DFT results

Formula & Case & Theory & Remark & Quadrupole coupling C_Q of ⁶⁷Zn [MHz] \\
\hline
amorphous InGaZnO4 of low density (5.53 g/cm³) & Zn atom (bonded to 4 O; 3.34 Å from the defect) at interstitial H (charge -1; as H on metal; nearest metals In at 1.9 Å, In at 2.0 Å, Zn at 2.2 Å, Ga at 3.2 Å and Zn at 3.3 Å) & LAK on r2SCAN geometries & such values missed their lab check; a learned potential made the glass; usually not the lowest form at this charge & 42.7 \\
a-In–Ga–Zn–O with cation ratio In:Ga:Zn = 1:1:2 & Zn atom (bonded to 4 O at 1.90 to 2.23 Å), defect-free, quenched sample 3 & HSE06 on r2SCAN geometries & such values missed their lab check; a learned potential made the glass; the sign means little, as η is near 1 & -33.8 \\